Formula  Symmetry  Case  Functional  Remark  Result
the aqueous reaction SiHF2(GeH3) + H2O2 → H2O + SiF2(OH)(GeH3)  -  undissociated molecules at 1 mol/L in pure water, no explicit solvent  ωB97M-V/C-PCM//B3LYP-D4  checked against only a few measurements  ΔrG(25 °C) -450.2 kJ/mol
gas-phase dissociative electron attachment e⁻ + AlCl2(OSiMe3) → AlCl(OSiMe3)⁻ + Cl  -  -  ωB97M-V//ωB97X-D3(BJ)  not checked against measurements  thermochemical threshold at 0 K 2.95 eV
transition state 2 for aqueous-phase rupture of the Si–O bond by F⁻ in a Si(OH)₃-OSi(OH)F₂ cluster representing SiO₂  -  3 further explicit waters, etchant at 1 mol/L, associative path; at this point: Si-O breaks  ωB97M-V/SMD//B3LYP-D4  -  Si-O Wiberg bond order (bond to the leaving group) 0.21; partial charge on the central Si from IAO population analysis 1.95 e; q_IAO(leaving O) -1.06 e
lone cesium adatom on suspended monolayer graphene with a carbon monovacancy  -  adatom at its adsorption site, supercell with 71 sheet atoms  r2SCAN+rVV10  -  work function on the adatom side of the sheet 2.87 eV
baddeleyite-type HfO₂  -  vacancy–Sn defect pair (V_O–Sn_Hf), 3-coordinate O site, mean O–Hf bond length 2.08 Å, spin-only moments 0 μB (charge +2) and 1 μB (charge +1), charge +2 in a higher-lying local minimum  HSE06  one charge is never the lowest (negative U); from an extrapolated curve; such barriers missed their lab check, and real ones can be far lower  classical barrier for electron capture at charge state +2 (configuration-coordinate diagram) 0.27 eV
monoclinic (P21/c) ZrO2 with La on 18.8% of the cation sites and compensating vacancies on 4.69% of the O sites  -  stress-free, one quasi-random Zr26La6O61 cell  r2SCAN+rVV10  -  crystallographic density 5.871 g/cm3; effective frequency of the polar phonons 306 cm^-1
amorphous SiO2 with 4.1 Si-CH3 per nm²  -  etch step (*O)3Si(CH3) + HF(g) → (*O)2SiF(CH3) + *OH (HF breaking the Si-O back bond), at the Si that starts bonded to O at 1.62, O at 1.64, O at 1.67 and C at 1.85 Å, whose 1.62 Å bond breaks, 1.45 nm² cell  rev-vdW-DF2//r2SCAN+rVV10  not checked against measurements; one patch of a glass that a learned potential made; one site of one small amorphous model  reactant adsorption energy (negative if bound) -0.40 eV; net energy change from non-interacting reactants to product at the preferred site among those tested -2.04 eV
a-In-Zn-O (cation ratio In:Zn = 1:2)  -  In atom (neighbours O at 2.14, 2.16, 2.17, 2.18, 2.22 and 2.28 Å; nearest metal Zn at 3.12 Å; 5.46 Å from the defect) at an O vacancy holding one H (charge 0; as H on metal; the missing O was bonded to 1 In and 3 Zn; nearest metals Zn at 2.0 Å, Zn at 2.2 Å, Zn at 2.3 Å, In at 2.4 Å and Zn at 2.7 Å)  r2SCAN  a learned potential made the glass; it may ionize in a larger cell; this form is never the stable one in HSE06  s-orbital spin population in the atom's PAW sphere 0.001 electrons; on-site p spin magnetisation within the PAW radius 0.000 electrons; d contribution to the atomic spin moment inside the PAW sphere 0.000 electrons
tausonite (TiSrO₃)  -  S-for-O substitution  r2SCAN with HSE06 band edges  the host's gap is unsure  trap level Et − Ev (4+/0) 1.48 eV; trap depth Ec − Et (4+/0) 1.85 eV
a-Al₂O₃ (7.2 OH/nm²)  -  surface Al atom (bonded to 4 O, and to O of the adsorbate; 2.4 Å below the adsorbate-free surface's top heavy atom) beside reacted atomic O (turned into HO2 (with OH from the slab, on Al)), coverage = 0.90/nm2  r2SCAN on r2SCAN+rVV10 geometries  one small patch, and a learned potential made the glass; the surface is metastable, as it has a lower form; other products may be lower  Bader charge on Al in the ground state 2.50 e; Bader charge on core-ionised Al, counting the hole's positive charge 2.93 e
Al₂O₃/SiO₂ gate stack on Si(001)  -  mean line of the regular Si atoms inside the Si in a stack  PBEsol ΔSCF on HSE06 geometries  one small model of the interface  Si 2p binding energy relative to the Si valence band maximum, calibrated to one measured line 99.60 eV
bare Ru(0001) surface  -  reaction H2 → H* + H*, supercell area of 1.01 nm²  RPBE//r2SCAN+rVV10  r2SCAN+rVV10 missed its lab check on barriers  transition-state energy relative to the separated reactants -0.24 eV
CHCO* → CHC* + O* on Pt(111)  -  -  r2SCAN+rVV10//rev-vdW-DF2  the same calculation in rev-vdW-DF2 missed its lab check  activation energy from the adsorbed reactant 2.73 eV
molecular O₂ interstitial defect in low-density a-InGaZnO₄ (5.24 g/cc)  -  site next to a void, relaxing at q = 0 to triplet O₂ with no O–metal bonds  DD-PBE0  a learned potential made the glass; not checked against measurements, and a related check on crystals missed; one site in one model  trap depth Ec − Et (0/2-) 0.79 eV; trap depth Ec − Et (0/-) 0.77 eV; trap depth Ec − Et (-/2-) 0.82 eV
Al(N(CH3)2) adsorbed on Al/Ir-terminated IrAl(110)  -  -  rev-vdW-DF2  -  shortest Al-Ir distance (adsorbate Al, surface Ir) 2.46 Å; minimum Al(ads)-Al(surf) bond distance 2.88 Å; length of the Al–N bond in the adsorbed state 1.78 Å; length of the C–N bond in the adsorbed state 1.45 Å
TaN  No. 187  unsupported 0.44-nm-thick nanosheet with (112̄0) faces, made, 3 ML thick  PBEsol on rescaled r2SCAN geometries  -  maximum atomic magnetic moment 0.32 Bohr magnetons; minimum local magnetic moment (negative if antiparallel to the largest) 0.00 Bohr magnetons; sum of local magnetic moments per 6-atom cell 0.70 Bohr magnetons